crystal & system & method & remark & result \\
\hline
Hf(NEtMe)4 adsorbed on bare β-Ga2O3(010) & molecular adsorption, coverage 0.49 nm⁻² & ωB97M-V//r2SCAN+rVV10 & not checked against measurements; partly dissociated, with a bond stretched by over 18%; the surface is metastable, as it has a lower form; a bond of the surface opens & adsorption energy E$_{ads}$ (negative = exothermic) -5.57 eV \\
MeSH adsorbed on bare monoclinic WO3(001) & molecular adsorption, coverage 0.92 nm⁻² & ωB97M-V//r2SCAN+rVV10 & not checked against measurements & adsorption energy E$_{ads}$ (negative = exothermic) -1.02 eV \\
β-phase Si3N4(0001) with 6.0 NH2 and 6.0 NH per square nanometre and TiI4 adsorbed on it & molecularly adsorbed at 0.67 per nm² & HSE06-D3//r2SCAN+rVV10 & not checked against measurements; a bond of the surface opens & adsorption energy E$_{ads}$ (negative = exothermic) -1.40 eV \\
H$_2$S on α-cristobalite SiO$_2$(101) with 4.9 Cl/nm² & molecular adsorption, coverage 0.61 nm⁻² & RPA@PBEsol//r2SCAN+rVV10 & not checked against measurements & adsorption energy E$_{ads}$ (negative = exothermic) -0.14 eV \\
Hf(MeCp)2Me(OMe) adsorbed on Si(100)-(2×1), with one H on each dimer atom & molecular adsorption, coverage 0.42 nm⁻² & RPBE-D3//r2SCAN+rVV10 & not checked against measurements & adsorption energy E$_{ads}$ (negative = exothermic) -0.58 eV \\
SiHCl$_3$ on the Ge(100)-(2×1):Cl surface, one Cl on every dimer atom & molecular adsorption, coverage 0.78 nm⁻² & r2SCAN+rVV10 & not checked against measurements & adsorption energy E$_{ads}$ (negative = exothermic) -0.27 eV \\
WOCl4 adsorbed on Ru(0001), with a quarter layer of O in hcp hollows (2×2) & coverage 0.99 per nm², intact & vdW-DF2 & not checked against measurements; at best metastable, as a reacted form is lower in r2SCAN+rVV10 & adsorption energy E$_{ads}$ (negative = exothermic) -1.69 eV \\
HF/diamond(100)-2×1 (bare, symmetric dimers) & molecular adsorption, coverage 0.99 nm⁻² & HSE06-D3//r2SCAN+rVV10 & the same calculation in r2SCAN+rVV10 missed its lab check & adsorption energy E$_{ads}$ (negative = exothermic) -0.16 eV \\
(CH3)3CNH2 adsorbed on Mo(321) & - & rev-vdW-DF2 & this method missed its lab check & E$_{ads}$ (negative if bound) -1.56 eV; formation energy w.r.t. CH$_4$(g) + NH$_3$(g) + H$_2$(g) 1.04 eV \\
SiH$_2$Br$_2$ adsorbed on the Si-terminated TaSi$_2$(10$\bar{1}$2) surface & - & RPBE//rev-vdW-DF2 & the same calculation in rev-vdW-DF2 missed its lab check; some starts fell apart, so it may be short-lived & E$_{ads}$ (negative if bound) -0.02 eV; formation energy w.r.t. HBr(g) + SiH$_4$(g) + H$_2$(g) -1.40 eV \\
SiMe3(NHSiMe3) adsorbed on bare Ta(110) & coverage 0.81 per nm², intact & r2SCAN+rVV10 & this method missed its lab check & adsorption energy E$_{ads}$ (negative = exothermic) -0.89 eV \\
pyridine adsorbed on hydroxylated wurtzite ZnO(10-10), with 3.0 terminal OH, 3.0 bridging OH and 3.0 H2O per nm² & molecular adsorption, coverage 0.75 nm⁻² & rev-vdW-DF2//r2SCAN+rVV10 & not checked against measurements & adsorption energy E$_{ads}$ (negative = exothermic) -0.57 eV \\